Computed values

freestanding ZrO₂ membrane with (010) faces and 6 cation layers, derived from the polar oIII polymorph (Pca2_1), polar axis ∥ c, uncapped, 2×1 cell, Zr-site Gd doping in the first subsurface cation plane, 2 Gd and 1 O vacancy per 54 Å² / r2SCAN+rVV10 (remark: not checked against measurements; the doped film is only metastable) / energy of solution of bixbyite Gd₂O₃ with formation of monoclinic ZrO₂: -0.001 eV per Gd / vacuum-level step change ΔΔE_vac (doped minus undoped, dopant side minus opposite side): 0.29 eV